Calculated properties

[PBE0-D3(BJ)] the gas-phase reaction CaCp2 + H2O → CaCp(OH) + CpH (remark: not checked against measurements; the saddle lies below the separated products; the barrier from the reactants' complex may be much higher): one-step barrier height in enthalpy at 298 K with respect to the free reactants = 17.4 kJ/mol, activation entropy at 298 K and 1 bar for a single step, relative to separated reactants = -132 J/(mol K)
[transition-state theory on optB88-vdW//r²SCAN+rVV10] bare W(110), reaction MoO2Cl2 → MoO2Cl* + Cl* at a full inhibitor layer of bis(dimethylamino)dimethylsilane (bound by SiMe2(NMe2)2 → SiC4H12N* + C2H6N*; 1.3 per nm²), 1.48 nm² cell, gas at 10 Pa (remark: not checked against measurements; an upper limit; with estimated vibrations): log10 of the reaction probability per surface collision at 400 °C = 0.0
[HSE06-D3(BJ)//r²SCAN+rVV10] pristine monoclinic ZrO₂(-111), reaction Zr* + SiF4(g) → [1 Si in Zr's place]* + ZrF4(g) at a top Zr atom (originally bonded to 6 O), 1.33 nm² cell (remark: not checked against measurements): conversion-step reaction energy (negative = exothermic) = 2.42 eV
[r2SCAN meta-GGA] TaN (No. 187), WC-type structure, in shear on (0001) along [2-1-10], other stresses relaxed (remark: past the first instability in r2SCAN): shortest interatomic distance d(Ta–N) at the highest stress for pairs that were neighbours before straining = 2.09 Å, longest Ta-N distance at maximum stress among pairs that are neighbours in the undeformed lattice = 2.55 Å
[r²SCAN-D4//ωB97X-D3(BJ)] gas-phase ion-pair formation e⁻ + PCl2(NHMe) → PCl(NHMe)⁺ + Cl⁻ + e⁻ (remark: not checked against measurements): thermochemical threshold at 0 K = 6.84 eV
[r²SCAN+rVV10//rev-vdW-DF2] cyclo-C(CH₂CH₃)CH₂CH₂CH₂CH adsorbed on Ir(111) (remark: the same calculation in rev-vdW-DF2 missed its lab check): adsorption energy (negative values indicate binding) = -1.83 eV, reaction energy of formation from gaseous CH₄ and gaseous H₂ = 4.82 eV
[r²SCAN+rVV10//rev-vdW-DF2] adsorbed BF₃ on Rh(211) (remark: the same calculation in rev-vdW-DF2 missed its lab check; the slab's lower magnetic state isn't used): adsorption energy (negative values indicate binding) = -0.40 eV, formation energy w.r.t. HF(g) + BH₃(g) + H₂(g) = -4.69 eV
[PBEsol (partly with r²SCAN force constants) + T-matrix and Boltzmann transport] cubic BP, Y_B, neutral, Y relaxed off the site (remark: the same calculation in r2SCAN missed its lab check; may not be converged in the phonon mesh; from a small supercell, whose images affect the defect strongly): defect concentration nd that lowers κL by 10% at 300 K = 1.2e+18 cm⁻³, defect concentration nd that lowers κL by 50% at 300 K = 1.7e+19 cm⁻³
[r2SCAN meta-GGA] RuAl (Pm-3m), in shear on (110) along [001], other stresses relaxed (remark: run without spin, though a magnetic state lies lower at the highest stress): minimum acoustic wave modulus ρv_min² (14% shear strain) = 57.6 GPa, minimum acoustic wave modulus ρv_min² (17.5% shear strain) = 39.3 GPa
[rev-vdW-DF2//r²SCAN+rVV10] Si(001) 2×1 surface, H-terminated away from the reaction site, with one P atom immediately beneath the site, reaction Cl* + H* → HCl(g) (recombinative desorption) at the two atoms of one dimer (Si-Cl and Si-H), 2.36 nm² cell (remark: r2SCAN+rVV10 missed its lab check on barriers): Ea = 1.94 eV, ΔE‡_rev (adsorbed products) = 0.12 eV, ΔE‡_overall, largest rise from any state to a subsequent one, desorption step included = 1.99 eV
[r²SCAN + T-matrix and Boltzmann transport] ZnInGaO₄ (No. 160), La_In, ordered model, neutral, 1e20 defects/cm³, averaged over directions (remark: this method missed its lab check; the real, disordered material conducts heat much less well): phonon heat conductivity at a temperature of 200 K = 36.5 W/m-K, phonon heat conductivity at a temperature of 400 K = 15.8 W/m-K, phonon heat conductivity at a temperature of 600 K = 10.2 W/m-K
[B3LYP-D4/C-PCM with no outer waters] triply charged cation [HfF(H₂O)₇]³⁺ in water, dodecahedral, singlet: maximum harmonic frequency ω_max = 3821 cm-1
[r2SCAN meta-GGA] Mo at an Ti site in a-Ti₃₅Al₁₅N₅₀, mean over sites (remark: not checked against measurements; a learned potential made the glass; the electronic state varies in some hops; sites were chosen for an easy hop of the host's atom): activation barrier for a jump into an adjacent vacant Ti site = 0.70 eV
[transition-state theory on rev-vdW-DF2//r²SCAN+rVV10] a-HfO₂ (6.7 OH/nm²), reaction O-H* + HfCp2Me2 → O-Hf(C5H5)Me2* + CpH (HfCp2Me2 = bis(cyclopentadienyl)dimethylhafnium) at a full inhibitor layer of bis(dimethylamino)dimethylsilane (bound by SiMe2(NMe2)2 + H* → SiC4H12N* + C2H7N; 1.7 per nm²), less one molecule per cell,, 1.19 nm² cell, gas at 10 Pa (remark: not checked against measurements; from a constrained structure, not a true saddle; one patch of a glass that a learned potential made; with estimated vibrations): log10 of the rate constant from the adsorbed state in s⁻¹ at 250 °C = -6.6
[PBE0-D3(BJ)/SMD//B3LYP-D4] reaction in water of the OH⁻ anion with the silicon nitride model compound Si(NH₂)₂F-NHSiH₃ to break the Si–N bond, 4 further explicit waters, etchant at 1 mol/L, associative path (remark: this method missed its lab check; the change with temperature is unreliable; ωB97M-V's Si-N barriers are far below those from measured etch rates): base-10 logarithm of the per-bond Eyring rate in s⁻¹ at 80 °C and an etchant concentration of 1 mol L⁻¹ = 3.5
[RPBE//r²SCAN+rVV10] bare Mo(110), reaction W(CO)6 → W(CO)5* + CO* (dissociative adsorption), 1.12 nm² cell (remark: r2SCAN+rVV10 missed its lab check on barriers): Ea from the adsorbed state = 0.24 eV, transition state energy with respect to the isolated reactants = -1.93 eV, activation energy for the back reaction = 0.51 eV
[rev-vdW-DF2//r²SCAN+rVV10] a-Al₂O₃ (7.2 OH/nm²), reaction O-H* + InMe3 → O-InMe2* + CH4 (InMe3 = trimethylindium), 1.11 nm² cell (remark: r2SCAN+rVV10 missed its lab check on barriers; one patch of a glass that a learned potential made; the slab has a lower form): TS energy relative to separated reactants = -0.69 eV
[LAK on r²SCAN geometries] amorphous 5:1:3 indium-gallium-zinc oxide, O atom (neighbours In at 2.13 Å (which has 5 O), In at 2.14 Å (5 O), In at 2.21 Å (6 O), In at 2.24 Å (6 O); 3.0 Å from the defect) at interstitial H (charge -1; as H on metal; nearest metals In at 2.0 Å, In at 2.0 Å, Zn at 2.4 Å, Zn at 2.8 Å and In at 3.6 Å) (remark: such values missed their lab check; a learned potential made the glass; usually not the lowest form at this charge): electric quadrupole coupling constant C_Q of the O-17 nucleus = 1.89 MHz, electric field gradient asymmetry parameter = 0.29
[HSE06-D3(BJ)//r²SCAN+rVV10] a-SiO₂ (4.1 OH/nm²), etch step (*O)3SiF + H2S(g) → (*O)2SiF(SH) + *OH (H2S breaking the Si-O back bond), at the Si that starts bonded to F at 1.58, O at 1.60, O at 1.61 and O at 1.63 Å, whose 1.63 Å bond breaks, 1.45 nm² cell (remark: one patch of a glass that a learned potential made; one site of one small amorphous model; the reference surface relaxed to a lower form; the surface is metastable, as it has a lower form): theoretical electronic band gap of the thin slab prior to the step, with surface states included = 7.35 eV, highest occupied level of the slab relative to the vacuum level before reaction = -9.27 eV, lowest unoccupied level of the slab relative to the vacuum level before reaction = -1.92 eV, theoretical transition-state bandgap of the thin slab with surface states = 5.86 eV, theoretical thin-slab energy gap with the products still on the surface, taking surface states into account = 6.55 eV
[rev-vdW-DF2] (2×1) reconstruction of clean Si(001), band of the umbrella of CH3 bonded to Si (one mode per cell) at the reacting site after the step SiH3CH3(g) → SiH2CH3* + H* (at neighbouring atoms of two dimers in one row (bare Ge and bare Ge)), 2.4 nm² cell (remark: the product may have lower forms): harmonic frequency = 1230 cm-1
[PBE0-D3(BJ) on r²SCAN+rVV10 geometries] amorphous SiCN:H dielectric whose H atomic fraction is 39% (represented by Si₃₆N₂₂C₂₈H₅₄), reaction Si-H + H2S → Si-SH + H2 of one molecule with one Si-H bond, at one 1.5 Å bond picked for a low transition state, with the attacked Si bonded to 2 H, 1 N and 1 C, and the leaving H to 1 Si (remark: the same calculation in r2SCAN+rVV10 missed its lab check on reaction energies; the glass is a bond-switching model): final-state energy relative to the free reactant molecule and pristine glass (by-product in the gas phase, negative if exoergic) = -0.62 eV
[harmonic transition-state theory on RPBE//rev-vdW-DF2] the reaction SiHCl3* → SiCl3* + H* on Si-terminated CoSi2(111): log₁₀(k_−1/s⁻¹), reverse step, per site with θ = 1 for each reacting adsorbate, T = 300 °C = 1.3, log10 of the reactive uptake coefficient per gas-surface collision at T = 300 °C = -11.6
[r2SCAN meta-GGA] Nb (Im-3m), free-standing 0.66 nm thick (100) film, 4 atomic layers (remark: this method missed its lab check on elements' work functions; magnetic here, unlike the bulk, perhaps spuriously): Φ = 3.62 eV
[rev-vdW-DF2] CH3NC(CH3)NCH2 adsorbed on Al/Ni-terminated NiAl(110): change in zero-point energy upon adsorption = 0.06 eV, net atoms-in-molecules (AIM) charge of the adsorbate = -1.16 e, ΔΦ upon adsorption (1 adsorbate per 0.94 nm²) = -1.34 eV, harmonic ν_max of the adsorbate = 3070 cm-1
[binary-encounter-Bethe (BEB) theory on Hartree-Fock orbitals with an ωB97M-V threshold] gaseous MoCl3(OMe), name: trichloro(methoxo)molybdenum (remark: not checked against measurements; Hartree-Fock's electronic state may differ from DFT's): kiz (Maxwellian, Te = 2 eV) = 2.7e-16 m³/s, kiz (Maxwellian, Te = 3 eV) = 2.5e-15 m³/s, kiz (Maxwellian, Te = 5 eV) = 1.9e-14 m³/s, kiz (Maxwellian, Te = 10 eV) = 1.1e-13 m³/s
[HSE06 hybrid DFT] GaP, V_P–V_Ga center, charge +1, spin 1/2, about Cs symmetry, nucleus: Ga with 4 P at 2.35 to 2.38 Å, 2.35 Å from the atom with the most spin: net unpaired spin inside the atomic Voronoi polyhedron = 0.005 electrons, s contribution to the site's PAW-sphere spin magnetisation = -0.004 electrons, p-projected spin magnetization within the atom's PAW sphere = -0.005 electrons, Nd↑ − Nd↓ in the atom's PAW sphere = 0.009 electrons
[ωB97M-V/SMD//B3LYP-D4] TS3 for Si–O bond cleavage in Si(OSiH₃)₃-OH (SiO₂ cluster model) by aqueous NH₂O⁻, 3 further explicit waters, etchant at 1 mol/L, associative path; at this point: Si-O breaks and H transfer: Wiberg bond order (WBO) of the silicon–oxygen bond to the leaving group = 0.40, IAO partial charge of the central Si = 1.78 e, IAO charge on the leaving O = -0.79 e
[r²SCAN+rVV10//rev-vdW-DF2] cleavage of hydrogen from surface-bound CHC, with C2 and H both staying adsorbed, on tetragonal WSi₂(112) terminated by silicon (remark: the same calculation in rev-vdW-DF2 missed its lab check; a much lower path may exist): activation energy from the adsorbed reactant = 1.91 eV
[PBE0-D3(BJ)] gaseous SiCl3(NMe2): min. d(Si-Cl) (central atom–ligand) = 2.035 Å, longest Si–Cl coordination distance at the Si center = 2.049 Å, distance from the central Si to the ligand N atom = 1.685 Å, IAO charge on the central Si = 1.23 e, q_Bader(Si), central atom = 3.01 e
[B2GP-PLYP-D3(BJ)//ωB97X-D3(BJ)] gas-phase dissociative ionization e⁻ + Cu(OMe) → Cu + OCH3⁺ (rearranged) + 2 e⁻ (remark: not checked against measurements): thermochemical threshold at 0 K = 9.67 eV
[r²SCAN+rVV10 with spin–orbit coupling] vacancy of Pd in free-standing monolayer PdSe2 (pentagonal) (remark: such values missed their lab check): trap level Et − Ev (+1/0) = -0.31 eV, trap depth Ec − Et (+1/0) = 1.91 eV, defect level ε(+1/0) with respect to the vacuum level = -5.92 eV, trap level Et − Ev (0/-1) = 0.99 eV, trap depth Ec − Et (0/-1) = 0.61 eV, defect level ε(0/-1) with respect to the vacuum level = -4.62 eV
[HSE06 (partly with r²SCAN force constants) + T-matrix and Boltzmann transport] zinc-blende Ge₀.₅Si₀.₅, Hf_Ge, ordered model, neutral, Hf relaxed off the site, 1e20 defects/cm³ (remark: the same calculation in r2SCAN missed its lab check; from a small supercell, whose images affect the defect strongly; the real, disordered material conducts heat much less well): avg. phonon-defect scattering rate (ΔIFC only, f = 0.5 THz) = 0.059 ns⁻¹, avg. phonon-defect scattering rate (ΔIFC only, f = 1 THz) = 1.1 ns⁻¹, avg. phonon-defect scattering rate (ΔIFC only, f = 1.5 THz) = 9.9 ns⁻¹, avg. phonon-defect scattering rate (ΔIFC only, f = 2 THz) = 120 ns⁻¹, avg. phonon-defect scattering rate (ΔIFC only, f = 3 THz) = 100 ns⁻¹, avg. phonon-defect scattering rate (ΔIFC only, f = 4 THz) = 68 ns⁻¹